* Mg$_{6}$Zn$_{2}$CN (space group P4/mmm), under biaxial strain of +0.8% in the (100) plane: DFT (PBE) average DOS within approximately ±0.2 eV of the Fermi level 0.331 states/eV per atom, strain energy per atom 0.762 meV/atom, average in-plane normal stress (+ tensile, − compressive) 0.971 GPa